First-principles data

DD-r2SCAN predicts that P on Ge's site in zinc-blende SiGe [F-43m] (an ordered alloy, in its lowest form at each charge) (remark: not checked against measurements) has an isotropic elastic dipole in charge state +1 with the Fermi level at the VBM (positive for lattice expansion) of -2.7 eV.
GGA-PBEsol predicts that B on N's site in rock-salt TiN [Fm-3m] (remark: not checked against measurements) has a one third of the trace of the isotropic elastic dipole tensor, Tr(P)/3 (positive if the defect expands the lattice) of 5.7 eV.
RPBE gives a Ge atom occupying an Al lattice site in B2 nickel monoaluminide (remark: not checked against measurements) a one third of the trace of the isotropic elastic dipole tensor, Tr(P)/3 (positive if the defect expands the lattice) of 0.8 eV.
HSE predicts that a B atom occupying an As lattice site in zinc-blende gallium monoarsenide [No. 216] (most favourable atomic arrangement for each defect charge) has an isotropic elastic dipole in charge state -2 with the Fermi level at the VBM (positive for lattice expansion) of -8.0 eV.
HSE predicts that an As atom occupying an In lattice site in cubic indium monophosphide [No. 216] (most favourable atomic arrangement for each defect charge) has an isotropic elastic dipole in charge state +1 with the Fermi level at the VBM (positive for lattice expansion) of -1.3 eV.
r²SCAN gives an In atom occupying a Ni lattice site in CaF2-type nickel disilicide (remark: not checked against measurements) a one third of the trace of the isotropic elastic dipole tensor, Tr(P)/3 (positive if the defect expands the lattice) of 27.3 eV.
GGA-PBEsol gives Ni on W's site in W [Im-3m] (remark: this method missed its lab check) a one third of the trace of the isotropic elastic dipole tensor, Tr(P)/3 (positive if the defect expands the lattice) of -8.0 eV.
HSE gives a Na atom occupying a Mg lattice site in MgO (magnesium monoxide) [No. 225] (most favourable atomic arrangement for each defect charge) (remark: not checked against measurements) an isotropic elastic dipole in charge state -1 with the Fermi level at the VBM (positive for lattice expansion) of 5.8 eV.